{"compound": "Ge(100)-(2×1) with the dangling bond of every dimer atom saturated by one H", "system": "surface Ge atom (bonded to H and 2 Ge, and to C of the adsorbate; 0.1 Å above the adsorbate-free surface's top heavy atom) beside reacted GaMe3 (split into C2H6Ga (on Ge) and CH3 (on Ge)), adsorption density 0.78 nm⁻²", "method": "r2SCAN ΔSCF on r2SCAN+rVV10 geometries", "remark": "its lab check passed, but had no case like this; a 3p hole stands in for the 3d one; other products may be lower", "BE(Ge 3d5/2) relative to E_vac of the surface prior to adsorption (single-line experimental calibration) [eV]": 34.08, "Ge 3d5/2 chemical shift referenced to the substrate's own Ge 3d5/2 line [eV]": 0.42, "initial-state contribution to the substrate-referenced germanium 3d5/2 binding-energy shift [eV]": 0.04, "relaxation contribution to the Ge 3d5/2 chemical shift with respect to the substrate peak [eV]": 0.38}